Computed values

Calculations on As$_\text{Se}$ (site 4 of 5) in Mo$_3$VS$_3$Se$_5$ in No. 156 (on 1 of 15 sublattice sites) with PBEsol+DMFT yield a maximum PM-phase persistent d-shell moment of 0.543 Bohr magnetons and a maximum short-time (τ = 0) d-shell moment of 1.832 Bohr magnetons.

With PBEsol+DMFT, we obtain for Ag$_2$MnF$_5$ in No. 15 a maximum PM-phase persistent d-shell moment of 3.929 Bohr magnetons and a maximum short-time (τ = 0) d-shell moment of 3.974 Bohr magnetons.

With PBEsol+DMFT, we obtain for VIr$_3$ in No. 221 a maximum PM-phase persistent d-shell moment of 0.109 Bohr magnetons and a maximum short-time (τ = 0) d-shell moment of 1.817 Bohr magnetons.

Calculations on Cs$_2$NiCl$_5$ in No. 107 with PBEsol+DMFT yield a maximum PM-phase persistent d-shell moment of 1.036 Bohr magnetons and a maximum short-time (τ = 0) d-shell moment of 1.386 Bohr magnetons.

Calculations on Mn$_\text{Si}$ in Zn$_2$SiO$_4$-V in No. 74 (on 1 of 4 sublattice sites) with PBEsol+DMFT yield a maximum PM-phase persistent d-shell moment of 2.959 Bohr magnetons and a maximum short-time (τ = 0) d-shell moment of 3.168 Bohr magnetons.

With PBEsol+DMFT, we obtain for a (10-10) film of HfRhAs (thickness t ≈ 11 Å (ordered-cell indices), Zr substitution at the outermost Hf sites) a maximum PM-phase persistent d-shell moment of 0.088 Bohr magnetons, a maximum short-time (τ = 0) d-shell moment of 1.219 Bohr magnetons and a mass enhancement m*/m of 1.059.

With PBEsol+DMFT, we obtain for Br substituting for S in HgFeC4N4S4 in I-4 (1 in 8) a maximum PM-phase persistent d-shell moment of 3.658 Bohr magnetons and a maximum short-time (τ = 0) d-shell moment of 3.726 Bohr magnetons.

Calculations on the (110) face of CrRh in No. 123 (9.2 Å thick film) with PBEsol+DMFT (remark: doubtful: the result may owe much to the strain of another method's geometry) yield a maximum PM-phase persistent d-shell moment of 4.172 Bohr magnetons and a maximum short-time (τ = 0) d-shell moment of 4.292 Bohr magnetons.

Calculations on Nb$_\text{Ge}$ in orthorhombic GeSe (with 12.5% niobium) with PBEsol+DMFT yield a maximum PM-phase persistent d-shell moment of 0.856 Bohr magnetons and a maximum short-time (τ = 0) d-shell moment of 1.929 Bohr magnetons.

Calculations on Ni$_\text{Fe}$ in D019 Fe$_3$Ge (with 16.7% nickel) with PBEsol+DMFT yield a maximum PM-phase persistent d-shell moment of 1.791 Bohr magnetons and a maximum short-time (τ = 0) d-shell moment of 2.331 Bohr magnetons.

With PBEsol+DMFT, we obtain for a neutral O vacancy in RhPdO2 in R-3m (28-atom cell) a maximum PM-phase persistent d-shell moment of 0.131 Bohr magnetons and a maximum short-time (τ = 0) d-shell moment of 1.146 Bohr magnetons.

With PBEsol+DMFT, we obtain for Rh8Pd in I4/mmm a maximum PM-phase persistent d-shell moment of 0.157 Bohr magnetons, a maximum short-time (τ = 0) d-shell moment of 1.326 Bohr magnetons and a mass enhancement m*/m of 1.243.

Calculations on Ti$_2$In$_2$P in No. 166 with PBEsol+DMFT yield a maximum PM-phase persistent d-shell moment of 0.138 Bohr magnetons, a maximum short-time (τ = 0) d-shell moment of 1.650 Bohr magnetons and a mass enhancement m*/m of 1.178.

Calculations on Mn$_\text{Mg}$ in MgO$_2$ in No. 205 (on 1 of 16 sublattice sites) with PBEsol+DMFT yield a maximum PM-phase persistent d-shell moment of 4.850 Bohr magnetons and a maximum short-time (τ = 0) d-shell moment of 4.865 Bohr magnetons.

Calculations on Rh$_\text{Ge}$ in FeGe$_2$ in No. 140 (on 1 of 16 sublattice sites) with PBEsol+DMFT yield a maximum PM-phase persistent d-shell moment of 1.000 Bohr magnetons and a maximum short-time (τ = 0) d-shell moment of 1.948 Bohr magnetons.

With PBEsol+DMFT, we obtain for HfTa$_2$Co$_4$Ge$_2$Si$_2$ in No. 71 a maximum PM-phase persistent d-shell moment of 0.118 Bohr magnetons, a maximum short-time (τ = 0) d-shell moment of 1.389 Bohr magnetons and a mass enhancement m*/m of 1.252.

With PBEsol+DMFT, we obtain for Bi$_\text{Au}$ in Mn$_2$AuS$_4$ in No. 227 (on 1 of 4 sublattice sites) a maximum PM-phase persistent d-shell moment of 2.630 Bohr magnetons and a maximum short-time (τ = 0) d-shell moment of 2.983 Bohr magnetons.

With PBEsol+DMFT, we obtain for the point defect Al_Pb in rhombohedral Ni₂O₆PbPt in R3, no. 146 (1 in 4) a maximum PM-phase persistent d-shell moment of 1.776 Bohr magnetons and a maximum short-time (τ = 0) d-shell moment of 1.860 Bohr magnetons.

Calculations on Pd$_\text{Te}$ (3-fold site) in GeAs$_2$Te$_4$ in No. 166 (on 1 of 16 sublattice sites) with PBEsol+DMFT yield a maximum PM-phase persistent d-shell moment of 0.021 Bohr magnetons and a maximum short-time (τ = 0) d-shell moment of 0.710 Bohr magnetons.

Calculations on Er$_2$RuAu$_3$Sn$_2$ in No. 115 with PBEsol+DMFT yield a maximum PM-phase persistent d-shell moment of 0.373 Bohr magnetons, a maximum short-time (τ = 0) d-shell moment of 1.507 Bohr magnetons and a mass enhancement m*/m of 1.195.

Calculations on Te$_\text{P}$ in CrCoP in No. 62 (on 1 of 8 sublattice sites) with PBEsol+DMFT yield a maximum PM-phase persistent d-shell moment of 1.851 Bohr magnetons and a maximum short-time (τ = 0) d-shell moment of 2.624 Bohr magnetons.

Calculations on the (001) surface of Ta6Mo in I4/mmm (11.5 Å film) with PBEsol+DMFT yield a maximum PM-phase persistent d-shell moment of 0.087 Bohr magnetons, a maximum short-time (τ = 0) d-shell moment of 1.722 Bohr magnetons and a mass enhancement m*/m of 1.020.

Calculations on Ca4MnCoTa2O12 in P-1 with PBEsol+DMFT yield a maximum PM-phase persistent d-shell moment of 2.980 Bohr magnetons and a maximum short-time (τ = 0) d-shell moment of 3.149 Bohr magnetons.

Calculations on VMo3N4 in P-6m2 with PBEsol+DMFT yield a maximum PM-phase persistent d-shell moment of 0.158 Bohr magnetons, a maximum short-time (τ = 0) d-shell moment of 1.704 Bohr magnetons and a mass enhancement m*/m of 1.160.

Calculations on CaCo$_2$Sn$_2$ in No. 139 with PBEsol+DMFT yield a maximum PM-phase persistent d-shell moment of 0.246 Bohr magnetons, a maximum short-time (τ = 0) d-shell moment of 1.421 Bohr magnetons and a mass enhancement m*/m of 1.464.

Calculations on Co$_2$ZnGe in No. 123 with PBEsol+DMFT yield a maximum PM-phase persistent d-shell moment of 0.184 Bohr magnetons and a maximum short-time (τ = 0) d-shell moment of 1.346 Bohr magnetons.

Calculations on neutral V$_\text{Al}$ in TiNbAl$_2$ in No. 123 (supercell size: 32 atoms) with PBEsol+DMFT yield a maximum PM-phase persistent d-shell moment of 0.183 Bohr magnetons and a maximum short-time (τ = 0) d-shell moment of 1.732 Bohr magnetons.

With PBEsol+DMFT, we obtain for TiGaF$_6$ in No. 148 a maximum PM-phase persistent d-shell moment of 0.985 Bohr magnetons and a maximum short-time (τ = 0) d-shell moment of 1.193 Bohr magnetons.

With PBEsol+DMFT, we obtain for Zn$_\text{Ga}$ (next to 8 Ga and 4 Mn) in Mn$_2$Ga$_3$ in No. 83 (on 1 of 18 sublattice sites) a maximum PM-phase persistent d-shell moment of 2.785 Bohr magnetons and a maximum short-time (τ = 0) d-shell moment of 3.132 Bohr magnetons.

Calculations on V$_3$S$_4$ in No. 176 with PBEsol+DMFT yield a maximum PM-phase persistent d-shell moment of 0.442 Bohr magnetons and a maximum short-time (τ = 0) d-shell moment of 1.887 Bohr magnetons.

With PBEsol+DMFT, we obtain for CuSO3 in C2/m a maximum PM-phase persistent d-shell moment of 0.851 Bohr magnetons and a maximum short-time (τ = 0) d-shell moment of 0.939 Bohr magnetons.

Calculations on L12 TiAl3 in Pm-3m with PBEsol+DMFT yield a maximum PM-phase persistent d-shell moment of 0.189 Bohr magnetons and a maximum short-time (τ = 0) d-shell moment of 1.656 Bohr magnetons.